WC predicts that a slab cut parallel to the (110) plane of MgYPdAu (about 12 Å thick) has an electronic density of states near the Fermi level (within about 0.2 eV) of 0.603 states/eV per atom. MS-B86bl predicts that a slab cut parallel to the (10-10) plane of Zr6PdSe2 (about 13 Å thick (on the ordered crystal's own axes)) has an electronic density of states near the Fermi level (within about 0.2 eV) of 0.926 states/eV per atom. HSE06 predicts that MgCu5 [R32] has an electronic density of states near the Fermi level (within about 0.2 eV) of 0.233 states/eV per atom. WC gives orthorhombic Mg3RhGa2(0 1 0) surface [Immm] (8.8 Å film) an electronic density of states near the Fermi level (within about 0.2 eV) of 0.445 states/eV per atom.